First-principles data

## PtNiSi (P4/nmm, No. 129), Ge_{Si}, sublattice concentration 1/8
GGA-PBEsol results
substitution energy: 0.87 eV